First-principles data

Within DFT-r2SCAN, a (110) slab of VRu (t ≈ 8 Å, outermost Ru atoms replaced with Mn) (remark: doubtful) is found to have an E_vac − EF of 4.47 eV.
rhombohedral ordered InAs0.2Sb0.8 (11-20) [No. 166] (slab thickness = 4.2 Å) was studied in DFT-PBEsol, where its ⟨dNN⟩ equals 2.844 Å, its film thickness measured between the outermost atomic centers equals 3.470 Å and its shortest nearest-neighbor distance equals 2.694 Å.
A neutral gallium-on-antimony antisite (4-fold site) in tetragonal Ba2Pd4GaSb3 [No. 115] (supercell size: 30 atoms, reference: pure elements) was studied in DFT-HSE06 (remark: doubtful: it includes the strain energy of another functional's geometry), where its formation energy E_f equals 0.49 eV.
Within DFT (LDA), orthorhombic K5H4F [No. 71] is found to have a me* of 0.61 m₀.
Within PBEsol+DMFT, an antimony dopant on an indium site in Cu3Au-type Ni3In (1-in-8 replacement) is found to have a largest persistent d-electron local moment in the paramagnet of 0.182 μ_B and a largest equal-time local magnetic moment of any d shell of 0.998 μ_B.
Within LMBJ, a neutral S-on-Pb antisite (next to 4 S and 2 Se) in Pb4S3Se [Cmmm] (32-atom cell) is found to have a theoretical largest energy gap near the Fermi level of 0.868 eV and a theoretical E_LUMO − E_HOMO of 0.868 eV.
orthorhombic CaGa2Sn [No. 62] was studied in vdW-DF2, where its DOS within ~0.4 eV of EF equals 0.282 states/eV per atom.
orthorhombic ordered RbAuSe0.5Te0.5 (010) [No. 38] (slab thickness = 10.5 Å) was studied in DFT-HSE06 (remark: doubtful: the cells may differ in a second way, such as a distortion that only some of them made, so their differences needn't come from the stated change), where its theoretical Eg equals 2.46 eV.
Within DFT-r2SCAN, a neutral cobalt-on-platinum antisite in tetragonal TiCo2Pt [No. 123] (32-atom simulation cell) is found to have a mean outward relaxation of the nearest neighbours around the defect of -0.043 Å and a largest displacement of a host atom of 0.051 Å.
Within DFT-HSE06, Engel's salt (KMgH9C2O10) is found to have a theoretical largest energy gap near the Fermi level of 7.031 eV and a theoretical E_LUMO − E_HOMO of 7.031 eV.
orthorhombic Lu6PS4 [No. 63] was studied in DFT-r2SCAN, where its DOS within ~0.4 eV of EF equals 0.474 states/eV per atom.
orthorhombic Au2Ag4InSn3 [No. 38] was studied in DFT-HSE06 (remark: doubtful: it includes the strain energy of another functional's geometry), where its ΔEf equals 0.02 eV/atom.
A neutral O interstitial in In4AlN2As3 [P1] (30-atom cell, from the pure elements) was studied in DFT-PBEsol, where its formation energy E_f equals -1.72 eV.
Ta substituting for Zr (next to 6 Te) in Zr3Se2Te4 [P-3m1] (1 in 12) was studied in rVV10, where its DOS within ~0.4 eV of EF equals 0.364 states/eV per atom.
Within DFT-r2SCAN, tetragonal RbAgI2 (100) [No. 119] (slab thickness = 6.7 Å) (remark: doubtful: the cell's symmetry or starting geometry may have kept it from a lower structure) is found to have a surface energy γ of 0.26 J m-2.
Within DFT-HSE06, rhombohedral CdIn4As4Se [No. 160] is found to have an average volume per atom of 28.6 Å³ per atom.